Formula; Symmetry; Case; Method; Plasma energy of the free electrons [eV]
Cu2SeS3; P21; -; r2SCAN+rVV10, from the optical spectrum; 4.12
rhombohedral VTa3Sr4O12; #148; -; r2SCAN, from the optical spectrum; 1.94
tetragonal RuCa4Si; #129; wavelength: 633, thickness: 10; PBEsol, from the optical spectrum; 2.90
Y2ZrN3; C2/m; -; r2SCAN, from the optical spectrum; 5.17
rhombohedral CoFe3U2; #166; -; r2SCAN, from the optical spectrum; 3.27
monoclinic Ta4SrO8; #8; -; r2SCAN, from the optical spectrum; 2.00
rhombohedral PtBi4Pb3Ba8O24; #148; wavelength: 555, thickness: 200; r2SCAN+rVV10, from the optical spectrum; 1.56
MgSb2O; Pmna; -; r2SCAN, from the optical spectrum; 1.70
Ba3La2Ge2Se4; R-3m; -; r2SCAN+rVV10, from the optical spectrum; 2.00
Zn3InGe4O12; R3; -; r2SCAN, from the optical spectrum; 2.41
tetragonal Mn5CuLiTe8; #111; wavelength: 633, thickness: 10; r2SCAN, from the optical spectrum; 2.28
Sr6MgNiAg4; Amm2; -; r2SCAN, from the optical spectrum; 3.37